{"formula": "Pb2MoO5", "sg": "C2/m", "xc": "r²SCAN", "calculated Eg^dir [eV]": 3.301}
{"formula": "SnTi2O6", "sg": "C222", "case": "on the lattice of GeTi2O6", "xc": "PBE0", "calculated Eg^dir [eV]": 6.136}
{"formula": "rhombohedral CdBaF₂Cl₂", "sg": "R3̄m, rhombohedral", "xc": "HSE06@PBE", "calculated Eg^dir [eV]": 5.366}
{"formula": "cubic InAl₃P₄", "sg": "P4̄3m, cubic", "case": "uniaxial [001] strain of +0.5%", "xc": "GGA-PBE", "calculated Eg^dir [eV]": 1.736}
{"formula": "wurtzite-derived WZn₃N₄", "xc": "PBE0@PBE", "calculated Eg^dir [eV]": 4.866}
{"formula": "orthorhombic CSi₂O₆", "sg": "C222, orthorhombic", "case": "at p = 2 GPa", "xc": "HSE", "calculated Eg^dir [eV]": 8.059}
{"formula": "ZnCd₂Cl₆", "case": "free-standing 2D crystal, under an in-plane biaxial strain of +1.2%", "xc": "HSE", "calculated Eg^dir [eV]": 5.792}
{"formula": "CdAs2O6", "sg": "P-31m", "xc": "GW (G0W0 from PBE)", "calculated Eg^dir [eV]": 3.972}
{"formula": "cubic TiSiO₄ (titanium orthosilicate)", "sg": "F4̄3m, cubic", "xc": "GGA-PBE", "remark": "doubtful", "calculated Eg^dir [eV]": 4.233}
{"formula": "monoclinic PbK₂GeO₄", "sg": "C2, monoclinic", "xc": "LAK", "calculated Eg^dir [eV]": 3.450}
{"formula": "monoclinic HgCdZn₂Te₄", "sg": "Cm, monoclinic", "xc": "r²SCAN", "calculated Eg^dir [eV]": 0.934}
{"formula": "SiC", "sg": "P3m1", "xc": "r²SCAN", "calculated Eg^dir [eV]": 3.294, "experimental value": "SiC (cubic, F-43m): smallest direct gap = 6.0 eV (300 K)"}